r2SCAN run on MoNb3W4 in Cm, (001) plane strained biaxially by +1.5%, remaining dimensions unchanged (remark: without LO-TO splitting) finished: top optical phonon = 266 cm⁻¹
HSE06 run on Cu2Ni in I4/mmm finished: volume = 11.4 Å³ per atom
PBEsol run on CoCeGe3 in I4mm, +1% strain applied along the [100] axis (remark: without LO-TO splitting) finished: top optical phonon = 315 cm⁻¹
PBEsol run on AlMgB4 in Immm finished: density of states within about 0.2 eV of the Fermi level = 0.133 states/eV per atom, Drude plasma energy (mean over directions) = 6.875 eV, resistivity times mean free path, ρλ (mean over directions) = 12.51 10⁻¹⁶ Ω m²
EV93 run on AuRb4Cl3 in Pm-3m finished: calculated band gap = 3.82 eV
r2SCAN run on WC-type NbN in P-6m2, +2.4% shear strain between [11-20] and [0001] finished: lowest optical phonon at the zone centre (negative if imaginary) = 497.0 cm⁻¹
PBEsol run on Hf3CN2 in Immm finished: calculated band gap = 0.00 eV
r2SCAN run on AuZn5 in P-62m, at 10 GPa finished: change in volume = -7.136 %